DFT results

LAK on r2SCAN geometries predicts that an O atom (bonded to 2 In, 1 Ga and 1 Zn; 3.58 Å from the defect) at an O vacancy (charge 0; the missing O was bonded to 1 In, 1 Ga and 1 Zn; nearest metals In at 1.8 Å, Zn at 1.9 Å, Ga at 2.3 Å, In at 2.9 Å and In at 3.5 Å) in a-InGaZnO$_4$ (remark: such values missed their lab check; a learned potential made the glass) has an oxygen-17 quadrupolar coupling C_Q of -2.18 MHz.
r2SCAN+rVV10 predicts that a surface Ni atom (bonded to H, 6 Al and 4 Ni, and to Si of the adsorbate; level with the adsorbate-free surface's top heavy atom; one of 2 alike) beside intact adsorbed SiH4 on bare NiAl(110) (coverage 1.08 per nm²) (remark: partly dissociated, with a bond stretched by over 18%) has a d(Ni–H) of 1.54 angstrom, a minimum bond distance r$_{min}$(Ni–Al) of 2.52 angstrom, a largest bonded Ni–Al distance of 2.55 angstrom, a shortest Ni–Ni bond length of 2.81 angstrom, a largest bonded Ni–Ni distance of 2.93 angstrom and a Ni–Si bond length to the adsorbate of 2.30 angstrom.
DFT (LDA) predicts that a parallel bilayer of H-WTe2 on H-MoTe2 in AbA BcB stacking (sites lettered from the bottom, anions in capitals, strained to a common lattice) (remark: not checked against measurements) has an E$_v$ vs. top-surface vacuum level of -4.963 eV and an E$_{CBM}$ w.r.t. the vacuum above the top surface of -4.016 eV.
DFT (r2SCAN) predicts that interstitial aluminum (Al$_{i}$) in AlRe$_2$ (space group I4/mmm) (remark: not checked against measurements; a lower path may exist) has a migration volume in the basal plane of -0.8 Å^3, an effective attempt frequency from the Vineyard formula, within the basal plane of 1.5 THz and an absolute value of the imaginary vibrational frequency at the transition state for diffusion within the basal plane of 1.5 THz.
optB88-vdW//rev-vdW-DF2 gives MoI* dissociation to Mo* and I* on the Mo(110) surface (remark: the same calculation in rev-vdW-DF2 missed its lab check) a transition-state energy relative to the adsorbed reactant of 0.13 eV.
HSE06 on r2SCAN geometries predicts that an O atom (bonded to 4 Zn; 3.05 Å from the defect) at an O vacancy holding one H (charge +1; as H on metal; the missing O was bonded to 1 In, 1 Ga and 2 Zn; nearest metals Ga at 1.9 Å, Zn at 2.0 Å, Zn at 2.4 Å, In at 2.8 Å and Zn at 3.6 Å) in a-InGaZnO (In:Ga:Zn = 1:3:6) (remark: such values missed their lab check; a learned potential made the glass) has an oxygen-17 quadrupolar coupling C_Q of -0.69 MHz.
ωB97X-D3(BJ) predicts that gaseous ClF2⁺ (singlet, cation of: chlorine difluoride) has an E$_{ZPE}$ of 0.137 eV.
DFT (LDA) predicts that wz-AlN with Hf and compensating vacancies on 6.25% and 2.08% of the cation lattice sites, respectively ((0001) film at +1% biaxial strain, one quasi-random Al44Hf3N48 cell) (remark: the same calculation in HSE06 missed its lab check) has a calculated VBM–CBM gap (counting any defect levels) of 2.7 eV.
hybrid DFT (HSE06) gives copper on a lattice site (Cu$_{C}$) in cubic diamond (C) (in its lowest form at each charge) an isotropic elastic dipole in charge state 0 (positive for lattice expansion) of 26.0 eV.
harmonic transition-state theory on optB88-vdW//rev-vdW-DF2 gives the reaction SiH2Br2* → SiH2Br* + Br* on W(110) (remark: the same calculation in rev-vdW-DF2 missed its lab check on barriers; it probably has a faster way to split; further bonds break past the saddle) a log10 k$_f$(200 °C) in s⁻¹ of 11.8, a log10 k$_f$(300 °C) in s⁻¹ of 12.0, a log10 k$_f$(400 °C) in s⁻¹ of 12.1, a log10 k$_b$ (s⁻¹ per site, unit coverages) at 300 °C of 3.6 and a log10 of the reactive sticking probability at 300 °C of 0.0.
hybrid DFT (HSE06) gives H interstitial in amorphous In-Ga-Zn-O (In:Ga:Zn = 2:3:1) (mean over sites) (remark: a learned potential made the glass; not checked against measurements; the RPA puts such levels lower in energy) an E$_c$ − E(+1/-1) (q = -1: hydride only) of -0.84 eV.
r2SCAN-D4/SMD//B3LYP-D4 predicts that hydrolytic Si–N scission by the acid H$_3$O⁺(aq) in a Si(NH$_2$)$_3$-NHSi(NH$_2$)$_3$ cluster representing silicon nitride (3 further explicit waters, etchant at 1 mol/L, associative path) (remark: this method missed its lab check; probably overstates the barrier, as another protonated group would leave first; another path, with a much lower barrier, may be taken instead; ωB97M-V's Si-N barriers are far below those from measured etch rates) has an activation free energy at 25 °C (largest rise from the reactants or any earlier minimum) of 51.2 kJ mol⁻¹ and a lg(k/s⁻¹) per bond from Eyring theory at 25 °C and c(etchant) = 1 mol/L of 3.8.
DFT (r2SCAN) gives Mo(111) (A2, bcc) with a thin melt-quenched MoO$_2$ cap (layer of 43 atoms per nm², mean of 2 samples, 155 Å² surface cell) (remark: not checked against measurements; a learned potential made the layer) a share of surface-reflected electrons that conserve k∥ of 0.34 and an electron band-switching probability on reflection of 0.43.
DFT (LDA) gives tetragonal (P42/nmc) Hf0.5Zr0.5O2 with Al on 12.5% of the cation sites and Ta on 12.5% of the cation sites (stress-free, one quasi-random Hf12Zr12Al4Ta4O64 cell) (remark: the same calculation in r2SCAN+rVV10 missed its lab check; the tetragonal cell is distorted, and is tetragonal only on average) a ΔE vs. Pca2_1 of -7.4 meV per formula unit.
LC-ωPBE-D3(BJ)/SMD//B3LYP-D4 predicts that the two-HF pathway for Hf–O cleavage in the Hf(OH)$_3$-OHf(OH)$_3$ model of HfO$_2$ in aqueous solution (3 further explicit waters, etchant at 1 mol/L, its parts already together, an alternative to the lowest path found, a path on which the metal first binds the new group) (remark: this method missed its lab check; the metal has fewer neighbors than in many solids, so may react far more easily than its film; the metal may hold too few waters; ωB97M-V's barriers on metals are below measured ones; forms with a further bridge, which can be much lower, were left out) has an activation free energy at 25 °C (largest rise from the reactants or any earlier minimum) of 66.3 kJ mol⁻¹.
DFT (r2SCAN) gives the nitrogen-vacancy pair (N$_{O}$–V$_{La}$) in hexagonal La$_2$O$_3$ (charge +2, on the O site with 4 La at 2.37 to 2.45 Å, atom: N with 2 O at 1.26 to 1.28 Å and 1 La at 3.19 Å, part of the defect) a net Bader charge on N in the ground state of 0.57 e.